{"compound": "GeSi₂", "space_group": "Imm2", "system": "at 0.5 gigapascals", "method": "GFN1-xTB (tight binding)", "lowest optical-branch frequency at the BZ center (negative for an imaginary mode) [cm⁻¹]": 85.35}
{"compound": "Sb2S3", "system": "sheet, +1% biaxial strain in its plane", "method": "PET-OMat-S (machine-learned potential)", "lowest optical-branch frequency at the BZ center (negative for an imaginary mode) [cm⁻¹]": 44.76}